Simulation summary

Q: What does rev-vdW-DF2//r2SCAN+rVV10 give for InMe3 adsorbed on GaN(10-10), with one OH on each top Ga and one H on each top N (coverage 1.01 per nm², reacted: split into InC2H7O (with OH from the surface, on O) and CH3 (on Ga), 1 In-C bond opened) (remark: not checked against measurements; other products may be lower)?
A: The reactive adsorption energy E_ads vs. gas-phase adsorbate (more negative = stronger binding) is -1.13 eV.

Q: What does HSE06-D3//r2SCAN+rVV10 give for GaMe3 adsorbed on bare Ge(111), with adatoms and rest atoms (2×2) (coverage 0.60 per nm², reacted: split into GaC2H6 (on Ge) and CH3 (on Ge), 1 Ga-C bond opened) (remark: the same calculation in r2SCAN+rVV10 missed its lab check; other products may be lower)?
A: The reactive adsorption energy E_ads vs. gas-phase adsorbate (more negative = stronger binding) is -2.02 eV.